First-principles data

With rev-vdW-DF2, we obtain for Si_Sn defect in a free-standing SnO monolayer (remark: an unsure charge correction; such values missed their lab check) an E(2+/+) - E<sub>VBM</sub> of 1.12 eV, an E<sub>CBM</sub> - E(2+/+) of 1.93 eV and a (+2/+1) transition level referenced to vacuum of -4.47 eV.
Calculations on a defect pair of interstitial O and Hf on the Si site in alpha-quartz SiO<sub>2</sub> (lowest-energy configuration for each charge state) with r2SCAN meta-GGA (remark: depends on the cell's size; not checked against measurements) yield a relaxation volume for q = -2, E<sub>F</sub> at the VBM of 45.3 Å³, a charge-state -2 relaxation volume, Fermi level pinned to the conduction band edge of 15.4 Å³, a change in formation energy per unit tensile biaxial strain in the (001) plane for charge state -2 with the Fermi level at the valence band maximum of -264 meV/%, a rate of change of the formation energy with uniaxial-stress tensile strain along [100], q = -2, Fermi energy at the valence band edge, lowest value over orientations of -119 meV/% and a max. dE_f/dε over orientations (uniaxial stress ∥ [100], tensile ε > 0, q = -2, E<sub>F</sub> = E<sub>VBM</sub>) of -92 meV/%.
With RPBE ΔSCF on r2SCAN+rVV10 geometries, we obtain for an S atom (bonded to 3 Co of the surface) of reacted COS (split into CO (on Co) and S (on Co)) on adsorbate-free Co (0001) facet (adsorbate coverage of 1.19 per nm²) (remark: not checked against measurements; other products may be lower) a ΔBE(S 2p3/2) vs. S bonded to C in COS(g) (adsorbate-free surface work function Φ added) of -4.77 eV.
Calculations on a ferroelectric Pca2_1 HfO<sub>2</sub>(001) film sandwiched between Ti-terminated TiN(111) electrodes under short-circuit conditions (8 cation planes thick, rock-salt TiN strained to fit the film, abrupt single-domain model, polarization counted from cubic fluorite, with 1 O added for each outermost cation at its top interface, polarized toward the top interface) with RPBE on r2SCAN+rVV10 geometries (remark: not checked against measurements) yield a Φ<sub>n</sub>(top interface) − Φ<sub>n</sub>(stoichiometric top interface) of -0.38 eV.
With LAK with a full core hole on r2SCAN geometries, we obtain for an O atom (neighbours Ga at 1.82 Å (which has 4 O), Ga at 1.91 Å (4 O), Ga at 1.92 Å (4 O); 1.84 Å from the defect) at an O vacancy (charge +2; the missing O was bonded to 1 In and 2 Ga; nearest metals Ga at 1.9 Å, Ga at 2.2 Å, In at 2.7 Å, Ga at 3.2 Å and Zn at 3.5 Å) in low-density amorphous InGaZnO<sub>4</sub> (5.24 g/cm³) (convolved with a 1 eV broadening function, energies calibrated on the observed peak of ZnO) (remark: not checked against measurements; a learned potential made the glass) an O K-edge absorption cross section at the 1st of 4 peaks of 0.86 Mb, an O K-edge XAS intensity at the top of peak 2 of 4 (as a cross section) of 0.77 Mb, a σ<sub>peak</sub> (O K-edge XAS, peak 3 of 4) of 0.84 Mb and an O K-edge absorption cross section at the 4th of 4 peaks of 0.62 Mb.
With r2SCAN meta-GGA, we obtain for O on the P site in zinc-blende InP (F-43m) (charge 0, Td symmetry, atom: the defect's O, with 4 In as neighbours) (remark: may depend on the cell's size and k-points) an on-site force constant along the stiffest axis (all other atoms fixed) of 3.45 eV/Å², a self-force constant along the middle principal axis with the rest of the lattice frozen of 3.42 eV/Å² and an on-site force constant along the softest direction (all other atoms fixed) of 3.39 eV/Å².
Calculations on gaseous HfCl3(O2CH) (name: trichloro(formato)hafnium) with G0W0@ωB97X-D3(BJ)//ωB97X-D3(BJ) (remark: not checked against measurements) yield a BE of occupied level 1 (levels counted from the highest, degeneracies grouped) of 11.8 eV, a BE of occupied level 2 (levels counted from the highest, degeneracies grouped) of 12.2 eV, a BE of occupied level 3 (levels counted from the highest, degeneracies grouped) of 12.6 eV, a BE of occupied level 4 (levels counted from the highest, degeneracies grouped) of 12.6 eV, a BE of occupied level 5 (levels counted from the highest, degeneracies grouped) of 12.8 eV and a BE of occupied level 6 (levels counted from the highest, degeneracies grouped) of 13.0 eV.
With r2SCAN meta-GGA, we obtain for a Zn atom (bonded to 4 O; 3.35 Å from the defect) at interstitial H (charge -1; as a hydroxyl; nearest metals Zn at 2.5 Å, Ga at 2.5 Å, Zn at 2.6 Å, Ga at 2.7 Å and Zn at 2.8 Å) in amorphous In-Ga-Zn-O (In:Ga:Zn = 1:1:2) (remark: not checked against measurements; a learned potential made the glass; metals trap two of the electrons, and in HSE06 such forms are almost never as stable as charge +1; includes a lasting rearrangement of the glass; without the cell's charged background, about 0.2 eV higher per unit of positive charge; with the core hole its sign may differ) a Zn 1s XPS binding energy shift (initial-state approximation) referenced to the mean of all Zn sites in the defect-free film of -0.02 eV and a defect-induced initial-state shift in the Zn 1s binding energy of the same atom of -0.02 eV.